* InGa₂AlSb₃As in Amm2: PET-MAD-S 1.6 (machine-learned potential) G_Hill 26.98 GPa, Hill Young's modulus EH 68.61 GPa, highest Γ-point phonon frequency of the simulation cell 326.9 cm⁻¹, mixing enthalpy with respect to Amm2 InGa₂AlSb₄ and Amm2 InGa₂AlAs₄ 10.27 meV atom⁻¹, ν (Hill average) 0.271, calculated Vickers hardness (empirical relation) 4.075 GPa
* Ta₂FeCoNi₄ in Cmmm: EAM (force field) G_Hill 78.36 GPa, Hill Young's modulus EH 209.6 GPa, highest Γ-point phonon frequency of the simulation cell 300.1 cm⁻¹, mixing enthalpy with respect to I4/mmm TaCoNi₂ and I4/mmm TaFeNi₂ -3.753 meV atom⁻¹, ν (Hill average) 0.338, longitudinal wave speed cL in a polycrystal 5.092 km s⁻¹
* Mn2OSe in I-42d: PET-OMat-S (machine-learned potential) (remark: not the ground state) G_Hill 14.93 GPa, Hill Young's modulus EH 41.84 GPa, elastic constant C11 86.91 GPa, elastic constant C12 65.70 GPa, elastic constant C13 67.21 GPa, elastic constant C33 70.26 GPa
* LiCaP in P4/nmm: PET-MAD-S 1.6 (machine-learned potential) G_Hill 36.85 GPa, Hill Young's modulus EH 88.60 GPa, elastic constant C11 108.8 GPa, elastic constant C12 19.01 GPa, elastic constant C13 33.82 GPa, elastic constant C33 63.12 GPa
* SrSi2-type barium disilicide: r²SCAN G_Hill 38.73 GPa, Hill Young's modulus EH 94.82 GPa, elastic constant C11 95.08 GPa, elastic constant C12 38.35 GPa, elastic constant C44 47.72 GPa, ν (Hill average) 0.224
* Ga₄SiO₄ in I4̄: SevenNet-l3i5 (machine-learned potential) G_Hill 23.93 GPa, Hill Young's modulus EH 64.60 GPa, elastic constant C11 87.24 GPa, elastic constant C12 52.77 GPa, elastic constant C13 67.02 GPa, elastic constant C33 112.9 GPa
* Cs2PbZnF6 in Fm-3m: PET-MAD-S 1.6+D3(BJ) (machine-learned potential) G_Hill 25.15 GPa, Hill Young's modulus EH 66.23 GPa, elastic constant C11 102.5 GPa, elastic constant C12 39.03 GPa, elastic constant C44 21.52 GPa, ν (Hill average) 0.317
* Sc₃Bi₂Se in Immm: MACE-MPA-0 (machine-learned potential) G_Hill 38.16 GPa, Hill Young's modulus EH 94.94 GPa, ν (Hill average) 0.244, longitudinal wave speed cL in a polycrystal 4.015 km s⁻¹, transverse acoustic velocity vT in polycrystalline form 2.336 km s⁻¹, Debye characteristic temperature from elastic data 263.9 K
* RuAuZn₂ in Fm3̄m: PET-MAD-S 1.6 (machine-learned potential) G_Hill 62.75 GPa, Hill Young's modulus EH 168.1 GPa, elastic constant C11 226.1 GPa, elastic constant C12 149.0 GPa, elastic constant C44 86.98 GPa, ν (Hill average) 0.340
* Ga₄SiGeSe₂ in I4̄: PET-MAD-S 1.6+D3(BJ) (machine-learned potential) G_Hill 32.12 GPa, Hill Young's modulus EH 81.96 GPa, highest Γ-point phonon frequency of the simulation cell 404.8 cm⁻¹, ν (Hill average) 0.276, longitudinal wave speed cL in a polycrystal 4.633 km s⁻¹, transverse acoustic velocity vT in polycrystalline form 2.578 km s⁻¹
* CrAlGa₃ in R3̄m: PBEsol G_Hill 72.35 GPa, Hill Young's modulus EH 174.5 GPa, highest Γ-point phonon frequency of the simulation cell 422.7 cm⁻¹, ν (Hill average) 0.206, longitudinal wave speed cL in a polycrystal 5.974 km s⁻¹, transverse acoustic velocity vT in polycrystalline form 3.634 km s⁻¹
* LuScZnIn in I4/mmm: PET-OMAD-S (machine-learned potential) G_Hill 29.17 GPa, Hill Young's modulus EH 76.89 GPa, highest Γ-point phonon frequency of the simulation cell 189.6 cm⁻¹, mixing enthalpy with respect to P4/mmm Sc₂ZnIn and P4/mmm Lu₂ZnIn 31.80 meV atom⁻¹, ν (Hill average) 0.318, longitudinal wave speed cL in a polycrystal 3.718 km s⁻¹
* W₄STe₇ in P3m1: rVV10 G_Hill 29.83 GPa, Hill Young's modulus EH 72.62 GPa, elastic constant C11 131.1 GPa, elastic constant C12 26.26 GPa, elastic constant C13 14.64 GPa, elastic constant C33 52.22 GPa
* Hf₂MoC₃ in P3̄m1: PET-OMat-S (machine-learned potential) G_Hill 182.3 GPa, Hill Young's modulus EH 445.8 GPa, elastic constant C11 501.1 GPa, elastic constant C12 140.2 GPa, elastic constant C13 161.1 GPa, elastic constant C33 483.5 GPa
* Mo₂BSn in P6₃/mmc: PET-OMat-S (machine-learned potential) G_Hill 78.66 GPa, Hill Young's modulus EH 201.8 GPa, elastic constant C11 247.5 GPa, elastic constant C12 113.8 GPa, elastic constant C13 103.6 GPa, elastic constant C33 257.5 GPa
* Sc₂ZrMg in Pmmm: PET-OMat-S (machine-learned potential) G_Hill 25.50 GPa, Hill Young's modulus EH 65.53 GPa, ν (Hill average) 0.285, longitudinal wave speed cL in a polycrystal 4.854 km s⁻¹, transverse acoustic velocity vT in polycrystalline form 2.661 km s⁻¹, Debye characteristic temperature from elastic data 307.6 K
* Ba3GeO5 in P-43m: PBEsol G_Hill 24.33 GPa, Hill Young's modulus EH 66.09 GPa, elastic constant C11 101.2 GPa, elastic constant C12 66.23 GPa, elastic constant C44 30.37 GPa, ν (Hill average) 0.359
* SrMgNI in P3̄m1: PBEsol G_Hill 28.11 GPa, Hill Young's modulus EH 72.33 GPa, elastic constant C11 107.4 GPa, elastic constant C12 42.52 GPa, elastic constant C13 25.34 GPa
* ScInS2 in R3m: PBEsol G_Hill 29.67 GPa, Hill Young's modulus EH 75.02 GPa, elastic constant C11 92.91 GPa, elastic constant C12 29.04 GPa, elastic constant C13 29.25 GPa, elastic constant C33 118.8 GPa
* Al₃NPAs in Imm2: PET-OMat-S (machine-learned potential) G_Hill 54.55 GPa, Hill Young's modulus EH 137.2 GPa, ν (Hill average) 0.258, calculated Vickers hardness (empirical relation) 8.237 GPa, longitudinal wave speed cL in a polycrystal 7.245 km s⁻¹, transverse acoustic velocity vT in polycrystalline form 4.138 km s⁻¹
* TlPSSe₂ in Immm: PBEsol G_Hill 9.31 GPa, Hill Young's modulus EH 23.95 GPa, ν (Hill average) 0.286, longitudinal wave speed cL in a polycrystal 2.363 km s⁻¹, transverse acoustic velocity vT in polycrystalline form 1.294 km s⁻¹
* YZr₂N₃ in P3̄m1: PET-OMat-S (machine-learned potential) G_Hill 139.7 GPa, Hill Young's modulus EH 341.3 GPa, elastic constant C11 378.9 GPa, elastic constant C12 107.6 GPa, elastic constant C13 121.4 GPa, elastic constant C33 378.6 GPa
* BaIn₂ in Fd3̄m: SevenNet-0 (machine-learned potential) G_Hill 9.54 GPa, Hill Young's modulus EH 25.82 GPa, elastic constant C11 41.43 GPa, elastic constant C12 23.44 GPa, elastic constant C44 9.91 GPa, ν (Hill average) 0.354
* ZnGePSb in Cc: PET-OMat-S (machine-learned potential) G_Hill 34.93 GPa, Hill Young's modulus EH 86.84 GPa, highest Γ-point phonon frequency of the simulation cell 339.5 cm⁻¹, ν (Hill average) 0.243, longitudinal wave speed cL in a polycrystal 4.580 km s⁻¹, transverse acoustic velocity vT in polycrystalline form 2.668 km s⁻¹
* Mg₂LaScMn₄Al₂ in C222: PET-OMat-S (machine-learned potential) G_Hill 24.57 GPa, Hill Young's modulus EH 65.86 GPa, highest Γ-point phonon frequency of the simulation cell 328.8 cm⁻¹, mixing enthalpy with respect to I4̄m2 MgLaMn₂Al and I4̄m2 MgScMn₂Al 18.23 meV atom⁻¹, ν (Hill average) 0.340, longitudinal wave speed cL in a polycrystal 4.698 km s⁻¹
* iron in Fm3̄m, under an applied pressure of 5 GPa: PET-OMAD-S (machine-learned potential) G_Hill 210.4 GPa, Hill Young's modulus EH 519.7 GPa, elastic constant C11 530.7 GPa, elastic constant C12 224.6 GPa, elastic constant C44 260.5 GPa, ν (Hill average) 0.235; vs measured: Fe (Im-3m) at ambient pressure: shear modulus = 81.4 GPa (293 K); Fe (ferrite, Im-3m) at ambient pressure: Young's modulus = 206 GPa; Fe (α, bcc, Im-3m) at ambient pressure: Poisson's ratio = 0.28
* FeNi₂Ag in R3̄m: EAM (force field) G_Hill 35.01 GPa, Hill Young's modulus EH 96.09 GPa, elastic constant C11 180.7 GPa, elastic constant C12 99.04 GPa, elastic constant C13 83.97 GPa, elastic constant C33 237.1 GPa
* Ga₂GeSe in I4̄2d: HSE06 G_Hill 35.29 GPa, Hill Young's modulus EH 88.05 GPa, elastic constant C11 89.78 GPa, elastic constant C12 44.18 GPa, elastic constant C13 40.37 GPa, elastic constant C33 93.90 GPa
* As₂OSeS in P1: SevenNet-0+D3(BJ) (machine-learned potential) G_Hill 8.61 GPa, Hill Young's modulus EH 22.34 GPa, highest Γ-point phonon frequency of the simulation cell 683.5 cm⁻¹, ν (Hill average) 0.297
* CsAlSeS in Ama2: PBEsol G_Hill 6.63 GPa, Hill Young's modulus EH 17.26 GPa, highest Γ-point phonon frequency of the simulation cell 492.6 cm⁻¹, mixing enthalpy with respect to Ama2 CsAlS₂ and Ama2 CsAlSe₂ -6.408 meV atom⁻¹, ν (Hill average) 0.302, longitudinal wave speed cL in a polycrystal 2.698 km s⁻¹
* Ba₂TcH₇ in Cm: PBEsol G_Hill 13.31 GPa, Hill Young's modulus EH 35.74 GPa, ν (Hill average) 0.343, longitudinal wave speed cL in a polycrystal 3.484 km s⁻¹, transverse acoustic velocity vT in polycrystalline form 1.703 km s⁻¹
* BaZnAsH in P3m1: MACE-MPA-0+D3(BJ) (machine-learned potential) G_Hill 35.18 GPa, Hill Young's modulus EH 86.05 GPa, elastic constant C11 113.7 GPa, elastic constant C12 38.57 GPa, elastic constant C13 27.66 GPa, elastic constant C33 68.32 GPa